First-principles data

rev-vdW-DF2 predicts that the CCHCHCC/Mo(111) adsorption system has a minimum adsorbate–surface C–Mo distance of 2.10 angstrom, a largest C-C bond length inside the adsorbate of 1.45 angstrom and a maximum C–H bond distance in the adsorbate of 1.10 angstrom.